r2SCAN predicts that GeHfSn4N8 (space group Pm) (remark: doubtful: it includes the strain energy of another functional's geometry) has a mixing energy relative to GeSn5N8 and GeHf5N8 in the Pm structure of 14.89 meV atom⁻¹.